First-principles data

- RbCaAs in P4/nmm, tetragonal: DD-r2SCANH with spin-orbit coupling Eg^dir − Eg (DD-r2SCANH) 0.14 eV
- ordered Mg0.25Hg0.5Zn0.25S in P-4m2, tetragonal: DD-r2SCANH with spin-orbit coupling Eg^dir − Eg (DD-r2SCANH) 0.00 eV
- Li2HF in P3m1, trigonal: DD-r2SCANH Eg^dir − Eg (DD-r2SCANH) 0.07 eV
- ordered In0.5Al0.5Cl2 in I4_1/a, tetragonal: DD-r2SCANH with spin-orbit coupling Eg^dir − Eg (DD-r2SCANH) 0.04 eV
- Zn(NO3)2 in Pa-3: DD-r2SCANH with spin-orbit coupling Eg^dir − Eg (DD-r2SCANH) 0.06 eV
- Tl3(OH)2Cl in C2/m, monoclinic: DD-r2SCANH with spin-orbit coupling Eg^dir − Eg (DD-r2SCANH) 0.34 eV
- ordered Sr0.5Ca0.5TeO3 in P2_1/c, monoclinic: DD-r2SCANH with spin-orbit coupling Eg^dir − Eg (DD-r2SCANH) 0.05 eV
- Sr3O2(O2) in Imm2, orthorhombic: DD-r2SCANH with spin-orbit coupling Eg^dir − Eg (DD-r2SCANH) 0.00 eV
- MgGa2I4 in C2/m, monoclinic: DD-r2SCANH with spin-orbit coupling Eg^dir − Eg (DD-r2SCANH) 0.17 eV
- Cs2Sn2O3 in R3m: DD-r2SCANH with spin-orbit coupling Eg^dir − Eg (DD-r2SCANH) 0.22 eV
- NbSBr in R3m, rhombohedral: DD-r2SCANH with spin-orbit coupling Eg^dir − Eg (DD-r2SCANH) 0.43 eV
- AlRhO3 in C2/m, monoclinic: DD-r2SCANH with spin-orbit coupling Eg^dir − Eg (DD-r2SCANH) 0.04 eV
- NaCuCO3 in P2_1/m, monoclinic: DD-r2SCANH with spin-orbit coupling Eg^dir − Eg (DD-r2SCANH) 0.00 eV
- Ba2NF in R-3m, rhombohedral: DD-r2SCANH with spin-orbit coupling Eg^dir − Eg (DD-r2SCANH) 0.00 eV
- KTlCl2 in I4/mmm, tetragonal: DD-r2SCANH with spin-orbit coupling Eg^dir − Eg (DD-r2SCANH) 0.41 eV
- LaCd2SbO6 in Pc, monoclinic: DD-r2SCANH with spin-orbit coupling Eg^dir − Eg (DD-r2SCANH) 0.00 eV